DFT results

When BaAg2TiF8 (space group P2/m) is calculated with hybrid DFT (HSE06), the length of lattice vector a is 4.598 Å, the unit-cell edge length b is 7.610 Å and the lattice constant c is 5.720 Å.
Measurements on PuBi (Fm-3m) find a = 6.351 Å (fcc) and a density of 11.62 g/cm³ (NaCl type, X-ray density, X-ray diffraction). We ran DFT (PBEsol) on PuBi (space group Fm-3m) (remark: not the ground state) and found that its length of lattice vector a is 6.303 Å, its density is 12.02 g cm⁻³, its mean NN distance is 3.152 Å and its closest atom–atom distance is 3.152 Å.
When a gallium-on-silicon substitution (next to 4 Ge, 1 Mo, 1 Si and 4 W) in WMoGeSi$_3$ (space group P4mm) (1 out of 12) is calculated with DFT (r2SCAN), the length of lattice vector a is 3.237 Å, the lattice constant c is 7.969 Å, the mean dopant-site bond length (CN = 10) is 2.678 Å and the relative variation of the volume per atom is 0.696 %.
When V substituting for Mo in IrMoO5 (space group Amm2) (1 in 4) is calculated with DFT (r2SCAN), the length of lattice vector a is 3.722 Å, the unit-cell edge length b is 3.884 Å, the lattice constant c is 12.32 Å, the mean dopant-site bond length (CN = 6) is 1.907 Å and the relative variation of the volume per atom is -1.636 %.
When KTlSe$_3$ (space group Cmc2$_1$) is calculated with DFT (r2SCAN), the length of lattice vector a is 7.608 Å, the unit-cell edge length b is 10.51 Å and the lattice constant c is 7.580 Å.
We ran DFT (r2SCAN) on CuHgInTe$_3$ (space group Cm) and found that its length of lattice vector a is 14.89 Å, its unit-cell edge length b is 4.483 Å and its lattice constant c is 6.352 Å.
We ran DFT (r2SCAN) on Ta5Nb5C2N3 (space group P3m1) and found that its length of lattice vector a is 3.114 Å and its lattice constant c is 24.45 Å.
We ran DFT (r2SCAN) on Y$_2$NBi (space group P4/nmm) and found that its length of lattice vector a is 4.546 Å, its lattice constant c is 9.062 Å, its density is 7.108 g cm⁻³, its mean NN distance is 2.503 Å and its average nearest-neighbor distance for yttrium atoms is 2.293 Å.
Experiment gives Nb2C (P-31m) a = 5.417, c = 4.972 Å (hexagonal). We ran DFT (r2SCAN) on β-niobium subcarbide and found that its length of lattice vector a is 5.430 Å and its lattice constant c is 4.946 Å.
We ran r2SCAN+rVV10 on a lithium-on-titanium substitution in 1T-titanium(IV) sulfide (1 out of 9) and found that its length of lattice vector a is 3.424 Å, its lattice constant c is 5.575 Å, its mean dopant-site bond length (CN = 6) is 2.508 Å and its relative variation of the volume per atom is -2.148 %.
We ran DFT (r2SCAN) on V$_2$Ru$_3$Zn (space group P4/mmm) and found that its length of lattice vector a is 2.993 Å and its lattice constant c is 8.953 Å.
We ran DFT (r2SCAN) on V$_5$B$_2$Ge (space group I4/mcm) and found that its length of lattice vector a is 5.787 Å and its lattice constant c is 10.82 Å.